| formula | symmetry | system | functional | remark | result |
|---|---|---|---|---|---|
| CuC2N3 | Cmcm | - | HSE06+D3(BJ) | - | electron effective mass 0.42 m_e |
| ordered In0.5Al0.5P0.5Sb0.5 | Pmm2 | at p = 2 GPa | r²SCAN | without LO-TO splitting | ω_max(Γ) 386 cm-1 |
| GaCd2LiS4 | I-42m | (001) plane strained biaxially by +1.5% | HSE03 | - | wavenumber of the lowest-lying optical phonon at the Brillouin zone centre (negative if imaginary) 68.46 cm-1 |
| GeSiCSn | R3m | - | DFT-LDA | - | E_f 0.41 eV atom⁻¹ |